First-principles data

With MACE-MPA-0 (machine-learned potential), we obtain for In$_{\mathrm{Ge}}$ (site 1 of 3) in titanium platinum nickel germanide (Ti$_5$Pt$_3$Ni$_2$Ge$_5$) (C2, No. 5) (1 of 10 replaced) a substitutional energy of 1.0 eV.

With PBEsol, we obtain for the Y-Pd-Au-Zn compound Y$_2$Pd$_3$AuZn$_{10}$ (Cm, No. 8) a mean separation ⟨d⟩ between gold and its 7 closest neighbors of 2.649 Å and a mean separation ⟨d⟩ between palladium and its 7 closest neighbors of 2.571 Å.

With PBEsol, we obtain for a (10-10)-oriented MnBaP$_2$Se$_8$ surface (P-3, No. 147) (slab thickness = 15.8 Å) a surface energy per unit area of 0.2 J/m².

With HSE06, we obtain for LaAlGe (P63/mmc) (remark: doubtful) a DOS near E$_F$ (about ±0.4 eV) of 0.271 states/eV per atom.

With PBEsol, we obtain for a neutral Ti vacancy (6-fold site) in Ti10PtSb5 (I422) (32-atom cell) a DOS near E$_F$ (about ±0.4 eV) of 1.018 states/eV per atom.

Calculations on Pb4S3Se (P21/m) with PET-OMat-S (machine-learned potential) yield a volume per atom of 28 Å^3/atom.

Calculations on Mg3PtPd2 (P4/mmm) with MACE-MPA-0 (machine-learned potential) (remark: doubtful: it relaxed to a cell whose proportions differ from the given one's by over 8%) yield a C$_{44}$ of 61.92 GPa and a ν (Hill average) of 0.359.

Calculations on a (11-20)-oriented trigonal K$_2$SiH$_6$ surface (slab thickness = 7.9 Å) with PET-OMAD-S (machine-learned potential) yield a surface energy per unit area of 0.4 J/m².

Measurements on undoped CaTa2O6 (phase not stated) find a band gap of 4.0 eV. With r2SCAN, we obtain for V$_{\mathrm{Ca}}$[0] in calcium tantalum oxide (CaTa$_2$O$_6$) (C2/m, No. 12) (36-atom supercell) a calculated widest DOS gap near the Fermi level E$_F$ of 3.080 eV and a calculated E$_{LUMO}$ − E$_{HOMO}$ of 0.704 eV.

Calculations on Zn$_2$Cd$_2$S$_3$Se (R3m, No. 160) with SOGGA yield a calculated widest DOS gap near the Fermi level E$_F$ of 1.042 eV and a calculated E$_{LUMO}$ − E$_{HOMO}$ of 1.042 eV.

Calculations on the (10-10) surface plane of La-Ir-Ni-Sn compound La$_3$IrNi$_2$Sn$_3$ (P-62m, No. 189) (slab thickness = 12.8 Å) with r²SCAN+rVV10 yield an electron work function of 2.7 eV.

With r2SCAN, we obtain for the (100) surface plane of Co-Pt-Ni-Al compound Co$_2$PtNi$_3$Al$_6$ (P2/m, No. 10) (slab thickness = 18.3 Å) an electron work function of 4.7 eV.

With PBEsol, we obtain for the (100) surface of HfSe (I41md) (10.6 Å film) an electron affinity of 3.9 eV.

Calculations on Pt$_{\mathrm{Zn}}$ in rock salt ZnO (Fm-3m, No. 225) (1 of 27 replaced) with PBEsol yield a substitutional energy of 3.9 eV.

Calculations on Se$_{\mathrm{Bi}}$ in Rb-K-Au-Bi compound Rb$_2$KAu$_3$Bi$_2$ (R-3m, No. 166) (1 of 8 replaced) with HSE06 yield a calculated widest DOS gap near the Fermi level E$_F$ of 0.979 eV and a calculated E$_{LUMO}$ − E$_{HOMO}$ of 0.000 eV.

Calculations on the Pd-Au-In compound Pd$_2$Au$_3$In$_8$ (Cmmm, No. 65) with HSE06 (remark: doubtful: it includes the strain energy of another functional's geometry) yield a ΔH$_f$ of -0.4 eV/atom.

Calculations on V$_{\mathrm{P}}$[0] in chromium palladium phosphide (CrPd$_5$P) (P4/mmm, No. 123) (28-atom supercell) with HSE06 yield a DOS near E$_F$ (about ±0.4 eV) of 0.325 states/eV per atom, a near-E$_F$ spin polarization of 9.32 %, a net spin magnetization integrated over the cell of 14.3 μ_B and a largest single-site spin moment (m$_{max}$) of 3.597 μ_B.

Calculations on V$_{\mathrm{In}}$[0] (9-fold site) in La-Ni-In compound La$_3$NiIn$_5$ (P31m, No. 157) (27-atom supercell) with HSE06 yield a DOS near E$_F$ (about ±0.4 eV) of 0.388 states/eV per atom.

With PBEsol, we obtain for Bi$_{\mathrm{Ca}}$ (next to 5 Br and 1 Cl) in ordered CaBr$_{1.5}$Cl$_{0.5}$ (Pm, No. 6) (1 of 8 replaced) a substitutional energy of 5.6 eV.

Calculations on a nanosheet of Mo$_2$WS$_3$Te$_3$ (Cm, No. 8) (2 monolayers) with optPBE-vdW (remark: doubtful) yield an electron work function of 6.0 eV.

With HSE06, we obtain for Nb2Co3Cu (Ama2) a net magnetization of 1.1 μ_B/atom.

With HSEsol, we obtain for the (110) surface plane of V-Ir-Zn compound VIr$_2$Zn (P4/mmm, No. 123) (slab thickness = 9.9 Å) a calculated bandgap energy of 0.0 eV.

Calculations on Se$_{\mathrm{Zn}}$ in chalcopyrite ZnGeAs$_2$ (1 of 16 replaced) with HSE06 (remark: doubtful: it includes the strain energy of another functional's geometry) yield a substitutional energy of 2.9 eV.

With PBEsol, we obtain for a (110)-oriented B1 NpSe surface (slab thickness = 8.0 Å) a DOS near E$_F$ (about ±0.2 eV) of 3.870 states/eV per atom, a near-E$_F$ spin polarization of 91.25 % and a largest single-site spin moment (m$_{max}$) of 3.841 μ_B.